Simulation summary

Calculations on Nb2Be3Al [R-3m] with r²SCAN yield a volumetric mass density of 5.23 g/cm3, an E_compound − E_competing phases of 23 meV atom⁻¹, an atomisation energy per atom of 4.95 eV per atom and an electronic density of states at the Fermi level N(EF) of 0.66 per eV per atom.
Calculations on Fe2IrPt [P4/mmm] with GGA-PBE yield a volumetric mass density of 15.21 g/cm3, an atomisation energy per atom of 5.85 eV per atom and an electronic density of states at the Fermi level N(EF) of 0.60 per eV per atom.
With r²SCAN, we obtain for ZrPtZn [P63/mmc] a volumetric mass density of 11.67 g/cm3, an E_compound − E_competing phases of 80 meV atom⁻¹, an atomisation energy per atom of 5.10 eV per atom and an electronic density of states at the Fermi level N(EF) of 0.61 per eV per atom.
Calculations on SmPd2Sn [P63/mmc] with GGA-PBE yield a volumetric mass density of 9.45 g/cm3 and an electronic density of states at the Fermi level N(EF) of 0.54 per eV per atom.
Calculations on L21 ScAg2In with GGA-PBE yield a volumetric mass density of 7.93 g/cm3, an E_compound − E_competing phases of -47 meV atom⁻¹, an atomisation energy per atom of 3.19 eV per atom and an electronic density of states at the Fermi level N(EF) of 0.42 per eV per atom.
Calculations on AgAu2I3 [Cmc21] with r2SCAN+rVV10 yield a volumetric mass density of 7.52 g/cm3, an E_compound − E_competing phases of 85 meV atom⁻¹ and an atomisation energy per atom of 2.56 eV per atom.
Calculations on KFeO [I4/mmm] with r²SCAN yield a volumetric mass density of 2.97 g/cm3 and an atomisation energy per atom of 3.84 eV per atom.
Experimentally, Ni2Si (Pnma) has a density of 7.4 g/cm³ (300 K). Calculations on Ni2Si [I4/mmm] with r²SCAN yield a volumetric mass density of 7.59 g/cm3, an E_compound − E_competing phases of 119 meV atom⁻¹, an atomisation energy per atom of 5.07 eV per atom and an electronic density of states at the Fermi level N(EF) of 0.42 per eV per atom.
With r2SCAN+U, we obtain for LiMg2MnO4 [C2/c] a volumetric mass density of 4.00 g/cm3 and an electronic density of states at the Fermi level N(EF) of 0.033 per eV per atom.
In experiments on Cu3Mo2O8(OH)2 (lindgrenite, P21/c), the density is 4.26 g/cm³ (single crystal, measured specific gravity). With r²SCAN, we obtain for Cu3Mo2O8(OH)2 [P-1] a volumetric mass density of 4.36 g/cm3, an E_compound − E_competing phases of -4 meV atom⁻¹ and an atomisation energy per atom of 4.74 eV per atom.
Calculations on Ti5B6H6 [P-6m2] with GGA-PBE yield a volumetric mass density of 4.18 g/cm3, an E_compound − E_competing phases of 99 meV atom⁻¹, an atomisation energy per atom of 5.20 eV per atom and an electronic density of states at the Fermi level N(EF) of 0.28 per eV per atom.
Calculations on Co2PtS3 [P-4m2] with r2SCAN+rVV10 yield a volumetric mass density of 6.37 g/cm3, an E_compound − E_competing phases of 29 meV atom⁻¹ and an atomisation energy per atom of 4.70 eV per atom.
With r2SCAN+rVV10, we obtain for La2O2I [P4/nmm] a volumetric mass density of 5.51 g/cm3, an E_compound − E_competing phases of 23 meV atom⁻¹, an atomisation energy per atom of 6.21 eV per atom and an electronic density of states at the Fermi level N(EF) of 0.24 per eV per atom.
With r²SCAN, we obtain for Ti3MnC3N [Pm-3m] a volumetric mass density of 5.33 g/cm3, an E_compound − E_competing phases of 99 meV atom⁻¹, an atomisation energy per atom of 6.54 eV per atom and an electronic density of states at the Fermi level N(EF) of 0.25 per eV per atom.
Calculations on Cs2KMoCl6 [Fm-3m] with r2SCAN+U+rVV10 yield a volumetric mass density of 3.28 g/cm3 and an E_compound − E_competing phases of -14 meV atom⁻¹.
Calculations on Cs5Au2Bi [C2/m] (treated as non-magnetic) with GGA-PBE yield a volumetric mass density of 4.58 g/cm3 and an atomisation energy per atom of 1.85 eV per atom.
Experiment gives Mg3NF3 (Pm-3m) a density of 3.18 g/cm³ (cubic, X-ray density, powder X-ray diffraction). Calculations on Mg3NF3 [Pm-3m] with GGA-PBE yield a volumetric mass density of 3.09 g/cm3, an E_compound − E_competing phases of -8 meV atom⁻¹ and an atomisation energy per atom of 4.43 eV per atom.
With r²SCAN, we obtain for RhOF [P42/m] a volumetric mass density of 6.66 g/cm3, an E_compound − E_competing phases of 20 meV atom⁻¹ and an atomisation energy per atom of 4.33 eV per atom.
Calculations on Tl3YI6 [R3] with r2SCAN+rVV10 yield a volumetric mass density of 5.42 g/cm3, an E_compound − E_competing phases of 52 meV atom⁻¹ and an atomisation energy per atom of 3.06 eV per atom.
With r²SCAN, we obtain for LaSnSbP [P4/nmm] a volumetric mass density of 5.67 g/cm3, an E_compound − E_competing phases of 99 meV atom⁻¹, an atomisation energy per atom of 4.10 eV per atom and an electronic density of states at the Fermi level N(EF) of 0.21 per eV per atom.
Calculations on BaAcScHfO6 [R3] with r²SCAN yield a volumetric mass density of 7.98 g/cm3, an E_compound − E_competing phases of 21 meV atom⁻¹ and an atomisation energy per atom of 7.02 eV per atom.
Calculations on Mn5GeTe3 [P4/nmm] with r2SCAN+rVV10 yield a volumetric mass density of 5.43 g/cm3, an E_compound − E_competing phases of 29 meV atom⁻¹ and an atomisation energy per atom of 3.63 eV per atom.
Calculations on Lu2ThPd2 [R-3] with r²SCAN yield a volumetric mass density of 11.08 g/cm3, an E_compound − E_competing phases of 93 meV atom⁻¹, an atomisation energy per atom of 5.23 eV per atom and an electronic density of states at the Fermi level N(EF) of 0.89 per eV per atom.
With r2SCAN+U, we obtain for monoclinic Na2CoSiO4 a volumetric mass density of 3.25 g/cm3 and an E_compound − E_competing phases of -12 meV atom⁻¹.